Simulation summary

## Zr6Ni16Ge7 (Fm-3m)
DFT (r2SCAN) results
bare intraband plasma frequency ħω_p: 2.05 eV
lowest plasmon energy: 18.37 eV
localised surface plasmon Q factor (−ε_1/ε_2) for 633 nm light: 0.04
α_s (opaque sample): 43 %
VLT (10 nm film): 23 %
mean interband ε″ (800–2500 nm): 42

## V3Te2 (I4/mmm)
r2SCAN+rVV10 results
spontaneous magnetization: 0.10 T
spin polarization at E_F: 5 %

## ZrPt9Ga2 (P4/mmm)
DFT (r2SCAN) results
average QTAIM charge of Zr: 1.96 e
average QTAIM charge of Pt: -0.43 e
average QTAIM charge of Ga: 0.97 e

## Ba2AsTe5 (Cm)
r2SCAN+rVV10 results
density of states at the Fermi energy including spin-orbit interaction: 0.28 per eV per atom

## (N2H6)Cl2 (Pa-3)
r2SCAN+rVV10 results
average QTAIM charge of N: -0.81 e
average QTAIM charge of H: 0.52 e
average QTAIM charge of Cl: -0.74 e

## lanthanum fluoride molybdate (C2/m)
DFT (r2SCAN) results
stiffness coefficient c11: 95.0 GPa
stiffness coefficient c12: 29.4 GPa
stiffness coefficient c13: 61.2 GPa
stiffness coefficient c22: 133 GPa
stiffness coefficient c23: 26.7 GPa
stiffness coefficient c33: 112 GPa

## ordered Zr3In0.75Ga0.25 (P4/mmm)
DFT (r2SCAN) results
optical reflectivity R at 450 nm: 53 %
optical reflectivity R at 550 nm: 57 %
optical reflectivity R at 633 nm: 56 %
optical reflectivity R at 650 nm: 56 %

## LaRh6Ge3Sb (P-6m2)
DFT (r2SCAN) results
imaginary part of the dielectric constant due to interband transitions at 3 eV: 14
imaginary part of the dielectric constant due to interband transitions at 5 eV: 9.5

## C8H8O4W (Aea2)
r2SCAN+rVV10 results
E_coh with spin-orbit coupling: 5.06 eV atom⁻¹

## Ga27As25N2 (P1)
DFT (r2SCAN) results
Ga–N nearest-neighbor distance: 2.02 Å
Ga–As nearest-neighbor distance: 2.40 Å

## LaCu2InGe (P4/nmm)
DFT (r2SCAN) results
number of electrons in occupied 4p states per Ge atom: 3.3
centroid of the occupied Ge 4p PDOS (E_F = 0): -2.72 eV

## Hf2NiGeSi (C2/m)
DFT (r2SCAN) results
V/N: 16 Å^3/atom